| Crystal | Space group | Case | Theory | Remark | Result |
|---|---|---|---|---|---|
| BiNi2ScO6 | R3, no. 146 | - | r²SCAN | - | Curie temperature (Tc) 116 K; molecular-field ordering temperature 160 K; Curie-Weiss temperature θ_CW -163 K; bandwidth of spin-wave excitations 46 meV |
| Cs2S2O8 | P2_1/c, no. 14 | hole-type charge carriers | HSE06 + spin-orbit coupling | The holes are so heavy that they may hop rather than move in bands, which the calculation assumes | largest ratio of power factor to scattering time at 300 K 3.4 ×10¹⁰ W/(m K² s); largest ratio of power factor to scattering time at 600 K 2.8 ×10¹⁰ W/(m K² s); largest ratio of power factor to scattering time at 900 K 2.2 ×10¹⁰ W/(m K² s) |
| Ca3Ir2Ge4 | C2/m, no. 12 | 193Ir Mössbauer spectrum | r²SCAN | - | Ir quadrupole splitting 1.74 mm/s; Ir-site V_zz 9.88 ×10²¹ V/m²; electric field gradient asymmetry η at the iridium nucleus 0.96 |
| YScIr | Pnma, no. 62 | 193Ir Mössbauer spectrum | r²SCAN | - | Ir quadrupole splitting -5.10 mm/s; Ir-site V_zz -33.0 ×10²¹ V/m²; electric field gradient asymmetry η at the iridium nucleus 0.12 |
| Hf3Co8Au | P3m1 | - | r²SCAN | - | Au-site V_zz -0.03 ×10²¹ V/m² |
| NaZn(CO3)(OH) | Pc, no. 7 | at 300 kelvin | r²SCAN | - | phonon thermal conductivity (κ_ph) 1.7 W/(m K); κ_L (isotopically pure) 1.7 W/(m K); heat-capacity-weighted anharmonic linewidth (% of frequency) 4.0 |
| Ca2PtZn | P2_1/m, no. 11 | - | r²SCAN | - | Pt-site V_zz 12.5 ×10²¹ V/m²; electric field gradient asymmetry η at the platinum nucleus 0.70 |
| Ir2S3 | Pbcn, no. 60 | F_S, Wyckoff 4c, x = 0, y = 0.55, z = 0.25 | DD-RSH-CAM | - | (+/0) CTL above the VBM 0.81 eV; (+/0) CTL below the CBM 0.78 eV |
| K2AmTeO6 | Fm-3m, no. 225 | - | HSE06 | - | computed electronic band gap 2.08 eV |
| Ba2AuAl2 | C2/c | - | r²SCAN | - | Au-site V_zz 21.4 ×10²¹ V/m²; electric field gradient asymmetry η at the gold nucleus 0.88 |
| Rb3La2NpTe6 | C2/m, no. 12 | - | r2SCAN+rVV10 | - | computed fundamental gap including spin–orbit effects 0.96 eV |
| LaPd2Au4 | I4/mmm | 197Au Mössbauer spectrum | r²SCAN | - | Au quadrupole splitting 2.63 mm/s; Au-site V_zz 21.8 ×10²¹ V/m²; electric field gradient asymmetry η at the gold nucleus 0.94 |
| rock-salt PbS | - | Pb_S | HSE06 | - | (4+/0) CTL above the VBM 0.38 eV; (4+/0) CTL below the CBM 0.42 eV; (0/-) CTL above the VBM 0.46 eV; (0/-) CTL below the CBM 0.35 eV |
| Sr2GaNbO6 | I4/m, no. 87 | Nb_Ga, at the allowed chemical potentials that minimize its formation energy | r2SCAN with HSE06 band edges | further charges may be stable | defect formation energy E^f for a mid-gap Fermi level -1.79 eV |
| Sr3GaSb | C2/m, no. 12 | - | r2SCAN+rVV10 | - | DOS at the Fermi level 0.23 per eV per atom; γ_band 2.70 mJ/(mol K²) |
| 4H-SnS2 | P63mc | Sn vacancy | HSE06 | further charges may be stable | (2+/0) CTL above the VBM 0.94 eV; (2+/0) CTL below the CBM 1.21 eV |